Calculated properties

According to r2SCAN meta-GGA, TiZnGa2 [P4/mmm] has a modulus of rigidity (G) of 77.4 GPa, a Young's modulus of 190 GPa, a ν of 0.23, a mass per unit volume of 7.07 g/cm^3, a bulk modulus of elasticity of 117 GPa and a universal anisotropic index of 0.02.
At the r2SCAN meta-GGA level, Na2Cu2Si4O11 [P-1] shows a modulus of rigidity (G) of 34.2 GPa, a Young's modulus of 86.8 GPa, a ν of 0.27, a mass per unit volume of 2.92 g/cm^3, a bulk modulus of elasticity of 49.5 GPa and a universal anisotropic index of 3.4.